{"formula": "NaCaAl4Ge3As", "sg": "P3m1", "case": "temperature: 300", "xc": "Boltzmann equation in PET-MAD, on a structure that the potential relaxed and DFT didn't", "average κ_L at 300 K (MLIP, BTE) [W/(m K)]": 4.84, "lattice thermal conductivity (LTC) along the highest-LTC direction, MLFF-based BTE, 300 K [W/(m K)]": 6.62, "phonon thermal conductivity κ_ph in the direction where it is lowest, from the Boltzmann equation with an ML potential at 300 K [W/(m K)]": 1.28, "κ_L anisotropy (max/min) at 300 K from the phonon BTE with an ML potential": 5.18, "Tr(κ_L)/3 of the isotope-pure crystal at 300 K from the phonon Boltzmann equation with an ML interatomic potential [W/(m K)]": 4.95, "phonon ⟨Γ/ω⟩ at 300 K (MLIP, BTE) [%]": 1.22}
{"formula": "ilmenite AgSbO3", "sg": "R-3", "xc": "DFT (r2SCAN)", "ρ_calc [g/cm3]": 6.66, "decomposition energy ΔE_d (compound minus competing phases) [meV atom⁻¹]": 16, "cohesive energy E_c [eV/atom]": 3.89}
{"formula": "GeAs", "sg": "Pnnm", "xc": "hybrid DFT (HSE06)", "total magnetic moment per atom [μ_B/atom]": 0.00}
{"formula": "Ba6CeO8", "sg": "Fm-3m", "xc": "DFT (r2SCAN)", "cell volume per atom [Å³ per atom]": 21.7}